CCHC* dissociation into CHC* and C* on Ru(0001) was studied in optB88-vdW//rev-vdW-DF2 (remark: the same calculation in rev-vdW-DF2 missed its lab check), where its energy barrier for the surface reaction from the adsorbed initial state equals 0.95 eV.

MoO(OH)Br2* dissociation to MoO2Br2* + H* at the (321) surface of molybdenum was studied in RPBE//rev-vdW-DF2, where its energy barrier for the surface reaction from the adsorbed initial state equals 0.66 eV.

Within rev-vdW-DF2, the reaction CHNH* → CH* + NH* on Si/Ti-terminated C54-TiSi2(131) (axes a < b < c) (remark: this method missed its lab check) is found to have an energy barrier for the surface reaction from the adsorbed initial state of 1.16 eV.

the reaction Me-amd* → CH3NC(CH3)NCH2* + H* on Ir(111) (Me-amd: N,N'-dimethylacetamidinate) was studied in optB88-vdW//rev-vdW-DF2 (remark: the same calculation in rev-vdW-DF2 missed its lab check), where its energy barrier for the surface reaction from the adsorbed initial state equals 0.82 eV.

Within RPBE//rev-vdW-DF2, the elementary step CNC(CH3)NC* + * → CH3CNC* + CN* on Rh(111) is found to have an energy barrier for the surface reaction from the adsorbed initial state of 2.24 eV.

the reaction CH* → C* + H* on Si-terminated tetragonal MoSi2(112) was studied in RPBE//rev-vdW-DF2 (remark: the surface itself rearranges), where its energy barrier for the surface reaction from the adsorbed initial state equals 1.91 eV.